First-principles data

Calculations on rutile hafnium oxide with PET-OMat-S (machine-learned potential) (remark: without LO-TO splitting) yield a highest-frequency Γ mode without LO–TO splitting of 775 cm-1. When HfO2 (monoclinic, P21/c) is measured, the highest zone-centre phonon is 774 cm⁻¹ (highest Raman-active mode, Raman spectroscopy).
With r²SCAN, we obtain for Hf2N2S (P63/mmc, #194) (remark: without LO-TO splitting) a highest-frequency Γ mode without LO–TO splitting of 644 cm-1.
With r²SCAN, we obtain for PbSi2 (I-4m2, #119) (remark: without LO-TO splitting) a highest-frequency Γ mode without LO–TO splitting of 420 cm-1.
With r²SCAN, we obtain for Sc3SnGe (Pm-3m) (remark: without LO-TO splitting) a highest-frequency Γ mode without LO–TO splitting of 396 cm-1.